DFT results

At the r²SCAN level, Sc3Pt2CuIn3 [P-62m] shows a volume-normalized absorption cross section of a small nanosphere in water (400–700 nm) of 16 μm²/μm³ and a volume-normalized absorption cross section of a small nanosphere in water (700–1350 nm) of 3.7 μm²/μm³.
According to r²SCAN, KAl3(SO4)2(OH)6 [R-3m] has an effective mass of holes in the a–b plane of 1.9 m0 and a c-axis hole effective mass of 9.7 m0.
At the r²SCAN level, Ba2Ni3CuSi2 [P3m1] shows a silicon 3p occupation number per atom of 3.6 and a barycentre of the filled part of the Si 3p band referenced to the Fermi energy of -3.23 eV.
At the r²SCAN level, Nb₃Ti₂Ge₃ [#63] shows a mean Bader atomic volume of titanium of 10.5 Å^3, a mean Bader atomic volume of niobium of 16.7 Å^3 and a mean Bader atomic volume of germanium of 19.8 Å^3.
At the r²SCAN level, SnAg₂Mg₃ [#123] shows a plasma energy of 7.52 eV, a v_F,rms of 12.0 ×10⁵ m/s, a λ × ρ_0 of 11.0 ×10⁻¹⁶ Ω m², a lowest plasma frequency ω_p of 6.41 eV, a maximum Drude plasma frequency of 8.01 eV and an electrical resistivity times electron mean free path (ρ·λ) for transport along the best axis of 10.0 ×10⁻¹⁶ Ω m².
According to r²SCAN, tetragonal NaTaO3 [P4/mbm] has a mean Bader atomic volume of sodium of 8.3 Å^3, a mean Bader atomic volume of tantalum of 8.9 Å^3 and a mean Bader atomic volume of oxygen of 14.1 Å^3.
According to r²SCAN, Mg15Si [P-6m2] has a nearest-neighbour Mg–Si distance of 3.05 angstrom and a Mg–Mg nearest-neighbor distance of 3.08 angstrom.
According to r²SCAN, AlTa₃N [#63] has a plasma energy of 4.38 eV, a v_F,rms of 5.05 ×10⁵ m/s, a λ × ρ_0 of 14.0 ×10⁻¹⁶ Ω m², a lowest plasma frequency ω_p of 3.37 eV, a maximum Drude plasma frequency of 5.63 eV and an electrical resistivity times electron mean free path (ρ·λ) for transport along the best axis of 9.19 ×10⁻¹⁶ Ω m².
According to r²SCAN+U, CrNb₃P₆O₂₄ [#146] has a mean Bader atomic volume of chromium of 7.5 Å^3, a mean Bader atomic volume of niobium of 8.8 Å^3, a mean Bader atomic volume of phosphorus of 2.8 Å^3 and a mean Bader atomic volume of oxygen of 16.3 Å^3.
At the r²SCAN+rVV10 level, C₂H₉N₅O₇ [#2] shows a Pugh's ratio B/G of 2.73, a compressional wave velocity of 4.74 km/s, a shear sound velocity of 2.35 km/s, a Debye velocity of 2.64 km/s, a Debye characteristic temperature of 391 K and a lower limit of lattice thermal conductivity of 1.3 W/m-K.
At the r²SCAN+rVV10 level, VNbSe₅ [#11] shows a computed bandgap energy of 0.00 eV.
According to r²SCAN, Np₂PdKS₄ [#63] has a computed fundamental gap including spin–orbit effects of 0.00 eV.